## CrCo3 intermetallic, (0001) slab, ~8 Å thick, outermost Co replaced by Ir
r2SCAN results
remark: doubtful: the cells may be in different spin or electronic states, so their differences needn't come from the stated change
workfunction: 5.39 eV

## rhombohedral CdAl4P4Se (#160), neutral Al-on-P antisite (site 1 of 4), 40-atom simulation cell, with respect to the elemental phases
HSE06 results
remark: doubtful: it includes the strain energy of another functional's geometry
E_f: 4.06 eV

## In4Al3P5Sb2 (Cm), As substituting for Sb (next to 3 Al and 1 In), 1 in 4
HSE06 results
computed widest DOS gap near the Fermi level E_F: 1.143 eV
computed E_gap (HOMO-LUMO): 1.143 eV

## orthorhombic niobium cobalt silicide NbCoSi (#62)
HSE06 results
heat of formation: -0.62 eV/atom

## trigonal InSiTe3 (#162), 2D form, thickness 1 layer
GAM results
conduction band minimum below the vacuum level: 4.13 eV

## monoclinic indium tin oxide InSnO2 (#12)
r2SCAN results
bulk elastic modulus: 121 GPa

## orthorhombic La6Ag5Al intermetallic (#65)
PET-MAD-S 1.6 (machine-learned potential) results
shear modulus (VRH average): 11.19 GPa
Hill-averaged Young's modulus: 31.34 GPa
Hill-averaged Poisson ratio: 0.400
longitudinal sound speed in the polycrystalline material: 3.089 km/s
polycrystalline transverse sound velocity: 1.259 km/s
Θ_D (elastic): 140.7 K

## rhombohedral Cr4GeSe8 (#166)
r2SCAN results
lattice constant a: 7.183 angstrom
c-axis length: 19.19 angstrom

## MgHf2O5 (Cmc21)
HSE06 results
lattice constant a: 3.913 angstrom
b: 10.35 angstrom
c-axis length: 10.48 angstrom

## Cr6MnFe (P4/mmm), Ni substituting for Fe, 1 in 4
r2SCAN results
remark: doubtful: the cells may be in different spin or electronic states, so their differences needn't come from the stated change
lattice constant a: 4.178 angstrom
c-axis length: 5.907 angstrom
volume change per atom: 0.585 %

## LiBeN (P21/c)
N12 results
heat of formation: -0.70 eV/atom

## rhombohedral ScTi3Co6Ni2 intermetallic (#160)
PBEsol results
D(E) averaged from about 0.4 eV below to about 0.4 eV above E_F: 1.275 states/eV per atom
near-E_F spin polarization: -16.97 %
largest single-site spin moment (m_max): 0.682 μ_B